Simulation summary

tetragonal WGeSi in I4mm, (100) surface, 9.8 Å film
functional: r2SCAN
surface energy σ: 2.46 J m⁻²

orthorhombic tungsten titanium iridium oxide WTiIr2O8 in Immm, point defect V_Ir (q = 0), 24-atom cell, from the pure elements
functional: PBEsol
ΔE_f: 0.58 eV

orthorhombic Pt2GeSi in Pmn21
functional: PBE
remark: doubtful: it includes the strain energy of another functional's geometry
E_form: -0.55 eV/atom

MoS2, sheet
functional: PBE
cell length a: 3.185 Å
vertical distance between the top and bottom atoms: 3.126 Å

FeSi-type osmium monosilicide, (001) surface, 11.9 Å film
functional: PBEsol
surface energy σ: 3.03 J m⁻²

trigonal Sc2Ge2S5 in P-3m1, ultrathin sheet, 1 layer
functional: PET-OMat-S (machine-learned potential)
remark: doubtful: it includes the strain energy of another functional's geometry
E_form: -1.10 eV/atom

rutile iridium(IV) oxide, (100) surface, 4.5 Å film
functional: PBE
work function Φ: 5.96 eV

monoclinic Ga2AlP2As in Cm, (010) surface, 7.8 Å film
functional: PBE0@PBE
electron affinity (EA): 3.59 eV

rhombohedral potassium zinc phosphide K4ZnP2 in R-3m, (11-20) surface, 5.7 Å film
functional: PBE+D3
remark: doubtful: it includes the strain energy of another functional's geometry
surface energy σ: 0.34 J m⁻²

monoclinic zirconium disulphide in P21/c, (001) surface, 6.2 Å film
functional: HSE06@PBE
electron affinity (EA): 4.80 eV

monoclinic Ta-Nb-Ru-Cu compound Ta6NbRu5Cu2 in Pm, point defect Au_Ru (site 3 of 5), 1 in 10
functional: PBEsol
cell length a: 6.802 Å
b-axis lattice constant: 3.007 Å
c: 10.92 Å
mean dopant-site bond length (CN = 13): 2.880 Å
relative change in volume per atom: 0.636 %

monoclinic GeSi2C2Sn in Cm
functional: PBEsol+D3
electronic density of states near the Fermi level (within about 0.2 eV): 0.110 states/eV per atom